First-principles data

Crystal, Symmetry, Case, Functional, Remark, Result
added Bi atom in a-Ta₄N₅, -, "starting positions at the largest voids, after relaxation, mean over sites", DFT-r2SCAN, a learned potential made the glass, net atomic charge of Bi at its resting site from Bader analysis -0.29 e; Bader volume of Bi at rest 25.9 Å3; Bi magnetic moment at the energy minimum 0 μ_B; relaxed NN distance around Bi 2.68 Å
TiN, Fm3̄m, "vacancy-mediated Bi diffusion, occupying the N lattice site, associated with a missing N atom", DFT-r2SCAN, -, net Bader charge of the Bi atom in the transition state -0.84 e; magnetic moment of Bi at the transition state 0 μ_B; V_rel (saddle point) 31.0 Å3; nearest bismuth-titanium distance at the transition state 2.41 Å; nearest bismuth-nitrogen distance at the transition state 2.65 Å